Computed values

According to PBEsol, the (100) surface of Cu5GaAl2 (space group I4/mmm) (8.4 Å film) has a DOS near E_F (about ±0.2 eV) of 0.320 states/eV per atom. According to PET-MAD-S 1.6 (machine-learned potential), the (001) surface of Ta3Ga2N (space group P4132) (7.0 Å film) has a specific surface energy of 2.5 J m-2. According to r²SCAN, the Ti2TaRu6Al3 (10-10) surface (space group P-3m1, no. 164) (slab thickness = 3.7 Å) has a specific surface energy of 2.9 J m-2. At the r²SCAN level, Ba2Ca2P2O (space group I4/mmm, no. 139) shows a heat of formation of -1.9 eV/atom.